DFT results

We ran r2SCAN+rVV10 on tetragonal CuGaS₂(101) with a rhombohedral Ba₃V₂O₈(01-12) overlayer and found that its separation work is 0.829 J m⁻², its d_min (film–substrate) is 1.86 Å and its dipole-induced potential shift at the interface is -1.83 eV. When rhombohedral CuCrO₂(11-20) with a cubic Al(110) overlayer, coincidence cell 3 is calculated with r2SCAN+rVV10 (remark: this method failed a lab check: work of separation), the separation work is 1.85 J m⁻². When tetragonal TaRu(110) with a monoclinic Sr₂Ru₃O₁₀(100) overlayer is calculated with r2SCAN+rVV10, the separation work is 4.17 J m⁻², the d_min (film–substrate) is 1.82 Å and the work function of Sr₂Ru₃O₁₀ minus that of TaRu is -0.514 eV. When cubic BaF₂(111) with a monoclinic XeF₃(10-1) overlayer is calculated with r2SCAN+rVV10, the separation work is 0.213 J m⁻², the d_min (film–substrate) is 2.64 Å and the dipole-induced potential shift at the interface is 0.126 eV. When hexagonal Na₃As(10-10) with a tetragonal ScVO₄(110) overlayer is calculated with r2SCAN+rVV10, the separation work is 0.588 J m⁻², the d_min (film–substrate) is 2.17 Å and the dipole-induced potential shift at the interface is 2.45 eV. We ran r2SCAN+rVV10 on P4/nmm TaMoN(001) on F-43m CdS(100) (remark: this method failed a lab check: work of separation) and found that its separation work is 0.947 J m⁻². We ran r2SCAN+rVV10 on CuAu(101) on a Ta-terminated tungsten carbide-structured TaN(10−12) substrate and found that its ideal work of separation (W_sep) is 3.53 J m⁻², its min(W_sep, 2γ_metal) is 2.81 J m⁻², its θc is 0 deg and its equilibrium interface separation deq is 1.85 Å. We ran r2SCAN+rVV10 on Fm-3m LaBi(100) on P21/c Ag2SiS3(001) (remark: this method failed a lab check: work of separation) and found that its separation work is 1.03 J m⁻². When trigonal MgO₂H₂(0001) with a cubic MgSe(100) overlayer is calculated with r2SCAN+rVV10, the separation work is 0.298 J m⁻², the d_min (film–substrate) is 2.61 Å and the dipole-induced potential shift at the interface is 0.314 eV. We ran r2SCAN+rVV10 on P-4m2 Ga2AsP(100) [zincblende (110)] on Fm-3m CdO(100) and found that its separation work is 0.933 J m⁻², its d_min (film–substrate) is 1.92 Å and its dipole-induced potential shift at the interface is 1.28 eV. We ran r2SCAN+rVV10 on Fm-3m Pd(110) on Imma MgB7(010), fit 3 (remark: this method failed a lab check: work of separation) and found that its separation work is 3.63 J m⁻². We ran r2SCAN+rVV10 on orthorhombic InI(010) with a tetragonal In(110) overlayer (remark: this method failed a lab check: work of separation) and found that its separation work is 0.437 J m⁻².